| crystal | space group | system | theory | remark | result |
|---|---|---|---|---|---|
| orthorhombic PbIBr | Pnma, #62 | iodine-site vacancy | r²SCAN+rVV10 with HSE06 band edges | further charges may be stable | zero-phonon transition energy for hole capture by the q = 0 defect 2.40 eV; reorganisation energy λ for hole capture by a centre of charge 0 1.12 eV; mean phonon energy E_ph for capture of a hole by the 0 charge state 7 meV; lower bound on the HR factor for hole capture at charge 0 163.5; classical barrier for nonradiative hole capture in charge state 0 0.36 eV; emission maximum assuming radiative hole capture by a center of charge 0 1.27 eV |
| orthorhombic YAlC | Cmcm, #63 | (010) surface, Al-terminated, with YC beneath | r²SCAN+rVV10 | - | cleavage energy 227.1 meV Å⁻²; mean in-plane tensile surface stress 0.7 N/m |
| brannerite-type ZnV₂O₆ | C2/m, #12 | nitrogen on the oxygen site, 4i, frac. coords. 0.35 0 0.89, growth conditions minimizing the defect's E_form | r²SCAN with HSE06 band edges | - | formation energy E_f of the defect with charge +3 for a Fermi level at the top of the valence band -0.89 eV; formation energy E_f of the defect with charge +2 for a Fermi level at the top of the valence band 0.68 eV; formation energy E_f of the defect with charge 0 for a Fermi level at the top of the valence band 4.27 eV; formation energy E_f of the defect with charge -1 for a Fermi level at the top of the valence band 6.03 eV |
| X2 phase Y₂SiO₅ | - | neutral yttrium-site vacancy, 8f position, fractional coordinates 0.04, 0.24, 0.47, yttrium-rich environment | r2SCAN meta-GGA | - | unrelaxed defect formation energy 16.50 eV; Δμ_tot 1 μB |
| Cu₂ZnSn₀.₃₇₅Ge₀.₆₂₅S₄ | Pmn2₁, #31 | random-alloy phase | r2SCAN meta-GGA | - | average tin–sulfur nearest-neighbour (NN) separation 2.42 Å; average germanium–sulfur nearest-neighbour (NN) separation 2.26 Å |
| monoclinic ZrO₂ | P2₁/c, #14 | complex of chlorine on the oxygen site and scandium on the zirconium site | r2SCAN meta-GGA | the host may rearrange around Cl_O–Sc_Zr(+4) | trap level E_t − E_v (4+/2+) -0.42 eV |
| Sr2GeO4 | Fddd | (001) surface, ending in 2 O over Sr2Ge, from the bulk band edges | HSE06 hybrid DFT | - | electron affinity 2.01 eV |
| orthorhombic LaInO₃ | - | lanthanum-site vacancy, in the growth regime where the defect forms most readily | r²SCAN with HSE06 band edges | further charges may be stable | formation energy E_f of the defect with charge +3 for a Fermi level at the top of the valence band 3.86 eV; formation energy E_f of the defect with charge +1 for a Fermi level at the top of the valence band 3.74 eV; formation energy E_f of the defect with charge 0 for a Fermi level at the top of the valence band 5.67 eV; formation energy E_f of the defect with charge -1 for a Fermi level at the top of the valence band 6.26 eV; formation energy E_f of the defect with charge -2 for a Fermi level at the top of the valence band 7.10 eV; formation energy E_f of the defect with charge -3 for a Fermi level at the top of the valence band 8.75 eV |